First-principles data

| compound | space group | system | theory | remark | result |
|---|---|---|---|---|---|
| bare anatase TiO2(101) | - | ordered monolayer of the carboxylic acid C12H22O2 (R-COOH → RCOO* + H*, R = undec-10-enyl, H* on a surface anion), 3.45 molecules per nm², 2 per cell | rev-vdW-DF2 | this kind of calculation missed its lab check | monolayer thickness d between the uppermost atoms of the uncoated substrate and of the molecules, neglecting H 10.8 Å |
| protolysis of Rh(MeCp)(C6H8) with CH3SH in the gas phase, yielding Rh(CH3S)(C6H8) + MeCpH | - | MeCpH: 1-methylcyclopentadiene, chd: 1,3-cyclohexadiene | PBE0-D3(BJ)//ωB97X-D3(BJ) | the same calculation in ωB97M-V missed its lab check on transition metals' reaction enthalpies | ΔH of reaction at 298 K 118.6 kJ mol⁻¹ |
| AlIr | Pm-3m | randomly distributed N interstitials, 6.1 per 100 lattice sites, begun on the site that a DFT search chose | GGA-PBEsol | the interstitials may not be on their most stable site; many interstitials left their starting site; a cell changed shape, which a film might not allow; not fully relaxed | energy change per interstitial atom on starting instead at the ML-potential-chosen site 0.08 eV |
| polar Pca2₁ phase of HfO2 with 6.25 cat.% Ba and 6.25 cat.% W | - | stress-free, one quasi-random Hf28Ba2W2O64 cell, uniform polarization reversal with oxygen crossing the cation planes, through Pbcm | r²SCAN+rVV10 | - | mean anion displacement relative to the cations 0.773 Å; average effective charge carried by an anion during switching -2.03 e |
| non-polar orthorhombic (Pbcn) HfO2 with Mg on 3.12% of the cation sites and Mo on 3.12% of the cation sites | - | stress-free, one quasi-random Hf30MgMoO64 cell | r²SCAN+rVV10 | - | effective coordination number of magnesium 5.9; average bond distance of Mg to its bonded neighbors 2.105 Å; effective coordination number of hafnium 5.8; average bond distance of Hf to its bonded neighbors 2.077 Å; effective coordination number of molybdenum 5.5; average bond distance of Mo to its bonded neighbors 1.903 Å |
| reaction Rh(acac)(cod)* → Rh(cyclo[CCH2CH2CHCHCH2CH2CH])(acac)* + H* on Rh(211) precovered with 7.9 NH per nm² | - | 1.78 nm² cell, acac: acetylacetonate, cod: 1,5-cyclooctadiene | harmonic transition-state theory on optB88-vdW//rev-vdW-DF2 | the same calculation in rev-vdW-DF2 missed its lab check on clean surfaces' barriers; the surface itself rearranges; the layer rearranges into a higher form than its reference, and a lower one may exist; may be too fast, as any rise to the separated fragments isn't counted | log10 of the forward rate constant in s⁻¹ at 200 °C -0.6; log10 of the forward rate constant in s⁻¹ at 300 °C 1.8; log10 of the forward rate constant in s⁻¹ at 400 °C 3.4 |
| Rh_i in amorphous Na2Si2O5 | - | mean over cells' lowest sites | r²SCAN+rVV10 on r²SCAN geometries | not checked against measurements; a learned potential made the glass | (2+/+) level relative to the valence band maximum 1.76 eV; (+/-) level relative to the valence band maximum 2.89 eV |
| the reaction CH3CH(CH3)OH* → CH3C(CH3)OH* + H* on Ru(0001) precovered with 2.9 CH2CHCH2 per nm² | - | 1.02 nm² cell | RPBE//rev-vdW-DF2 | any barrier to entering the layer is left out | transition-state level on the energy profile, with the gas-phase reactant as zero 1.91 eV |